Crystal & Symmetry & System & Theory & Mean atomic volume [Å^3/atom] \\
\hline
Os$_2$YSi$_2$ & I4/mmm, tetragonal & - & DFT (PBE) & 17 \\
Ga5Al3N8 & Cm & Cm order with 58% unlike pairs & PET-MAD-S 1.6 (machine-learned potential) & 11 \\